{"formula": "orthorhombic MnCrTa", "sg": "Imma", "case": "(011) surface plane, Ta termination above Mn", "xc": "r2SCAN meta-GGA", "electron work function [eV]": 4.4}
{"formula": "rhombohedral Pt₂RbS₃", "sg": "R3̄m", "case": "point defect Va_Pt, 9e site (0.5, 0, 0)", "xc": "HSE06 hybrid DFT", "remark": "further charges may be stable", "(2+/0) level relative to the valence band maximum [eV]": 0.59, "(2+/0) level's depth below the conduction band minimum [eV]": 1.58, "(0/2−) level relative to the valence band maximum [eV]": 1.22, "(0/2−) level's depth below the conduction band minimum [eV]": 0.95}